r²SCAN+rVV10//rev-vdW-DF2 run on Pt(MeCp)(CH3)3 adsorbed on Si-terminated PtSi(011) (axes b < a < c) precovered with 3.8 N(CH3)2 per nm², slab cell with a surface area of 1.58 nm² (remark: the same calculation in rev-vdW-DF2 missed its lab check on clean surfaces; it binds differently on the clean surface) finished: adsorption energy difference from the bare surface (positive if weaker) = 0.66 eV
TASK run on interstitial H in the near-interface region of a pseudomorphic Al₀.₂₅Ga₀.₇₅N/GaN(0001) heterostructure, in GaN, 2.5 Å from interface 2 on its N face (0001̄) facing Al₀.₂₅Ga₀.₇₅N, relaxed with 1 N bond(s) at charge +1 and 3 Ga bond(s) at charge -1 (remark: one site in one model; the same calculation in HSE06 missed its lab check) finished: effective correlation energy U (negative for negative-U behavior), charge state 0 = -1.93 eV
DFT-r2SCAN run on amorphous In2O3, O atom (bonded to 4 In; 2.63 Å from the defect) at an O vacancy (charge +2; the missing O was bonded to 4 In; nearest metals In at 1.9 Å, In at 2.3 Å, In at 2.6 Å, In at 2.8 Å and In at 3.0 Å) (remark: not checked against measurements; a learned potential made the glass; without the cell's charged background, about 0.2 eV higher per unit of positive charge; with the core hole its sign may differ) finished: ΔE_B(O 1s, initial state) with respect to the pristine-film O average = 0.27 eV, O 1s BE shift (initial state only, same atom, defective minus pristine) = 0.14 eV
RPBE//r²SCAN+rVV10 run on F-covered Mo(110) (3.6 F atoms per nm² on the terrace), etch step *MoF4 + *F → MoF5(g) (the Mo is an adatom, and takes F from the terrace), 1.12 nm² slab cell (remark: not checked against measurements; a higher saddle may lie on the way) finished: E_act = 0.75 eV, energy barrier of the back reaction from the adsorbed products = 0.21 eV